Calculated properties

[r²SCAN+rVV10//rev-vdW-DF2] reaction Rh(acac)(cod)* → Rh(cod)* + acac* on Rh(111) precovered with 4.5 C2H5 per nm², 1.57 nm² cell, acac: acetylacetonate, cod: 1,5-cyclooctadiene (remark: the same calculation in rev-vdW-DF2 missed its lab check on clean surfaces' barriers; the barrier may be too high, as the path starts above the reactants' lowest state; the slab's lower magnetic state isn't used): activation barrier from the adsorbed reactant = 0.99 eV, energy of the transition state relative to the gas-phase reactant = -0.03 eV